When Sr₂Ni₃Si₂ (Pmma, orthorhombic) is calculated with r2SCAN meta-GGA, the energy given off on taking up N2 is 4.28 eV per molecule and the mass that the first step takes up as N2 is 3.4 %.